| crystal | case | theory | remark | result |
|---|---|---|---|---|
| thermal Ni₂Si ALD with the precursor Ni(PF₃)₄ followed by the co-reactant SiH₃CH₃ on nickel-terminated δ-phase Ni₂Si(100) (lattice constants b < a < c) | doses: 10 Pa for 2 s then 100 Pa for 10 s, with 5 s purges | a mean-field microkinetic model on RPBE//rev-vdW-DF2 (worse than guessing on published processes) | this model missed its lab check; growth from the precursor alone may be false; saturation is unsure, as dense layers rebuild the surface; no growth of Ni2Si, with solid C favoured; that may be false, as this functional puts deposition too far uphill | net growth per cycle of nickel at a deposition temperature of 400 °C 0.00 atoms/nm²; net growth per cycle of silicon at a deposition temperature of 400 °C 0.00 atoms/nm² |
| thermal ALD of NiSi on Ni/Si-terminated NiSi(111) from NiCp(NO), then SiHCl3, then H2 | doses: 10 Pa for 2 s then 100 Pa for 10 s then 100 Pa for 10 s, with 5 s purges | a mean-field microkinetic model on RPBE//rev-vdW-DF2 (worse than guessing on published processes) | this model missed its lab check; the model has no sink for the precursor's carbon, so any that stays limits growth; saturation is unsure, as dense layers rebuild the surface; no growth of NiSi, with solid C favoured; that may be false, as this functional puts deposition too far uphill; a gap in growth may be false, as a full layer can jam in the model | net growth per cycle of nickel at a deposition temperature of 400 °C 0.00 atoms/nm²; net growth per cycle of silicon at a deposition temperature of 400 °C 0.00 atoms/nm² |
| thermal ALD of NiSi₂ on Si-terminated NiSi₂(111) using NiCp2 followed by Si₃H₈ | doses: 10 Pa for 2 s then 100 Pa for 10 s, with 5 s purges | a mean-field microkinetic model on r2SCAN+rVV10//rev-vdW-DF2 (worse than guessing on published processes) | this model missed its lab check; growth from the precursor alone may be false; the model has no sink for the precursor's carbon, so any that stays limits growth; self-limited growth, off the film's composition | net growth per cycle of nickel at a deposition temperature of 100 °C 5.5 atoms/nm²; net growth per cycle of silicon at a deposition temperature of 100 °C 5.9 atoms/nm² |